{"formula": "bare monoclinic ZrO2(-111)", "case": "surface Zr atom (bonded to 7 O; 1.4 Å below the adsorbate-free surface's top heavy atom) beside reacted ClF3 (split into ClF (on O and Zr) and 2 × F (on Zr)), coverage 0.75 per nm²", "xc": "PBEsol ΔSCF on r2SCAN+rVV10 geometries", "remark": "its lab check passed, but had no case like this; its calibration, in a metal, may not carry over; other products may be lower; less sure for a transition metal in a compound", "Zr 3d5/2 core-electron binding energy (CEBE) from the adsorbate-free substrate's vacuum level on a scale anchored to one measured line [eV]": 186.45}
{"formula": "am-SiO2 with a surface OH concentration of 4.1 per nm²", "case": "Zr atom (bonded to 4 N, and to 2 O of the surface) of intact adsorbed Zr(NMe2)4, coverage 0.69 × 10¹⁴ cm⁻²", "xc": "HSE06 ΔSCF on r2SCAN+rVV10 geometries", "remark": "its lab check passed, but had no case like this; one small patch, and a learned potential made the glass; the surface is metastable, as it has a lower form; its calibration, in a metal, may not carry over; at best metastable, as a reacted form is lower; less sure for a transition metal in a compound", "Zr 3d5/2 core-electron binding energy (CEBE) from the adsorbate-free substrate's vacuum level on a scale anchored to one measured line [eV]": 185.77}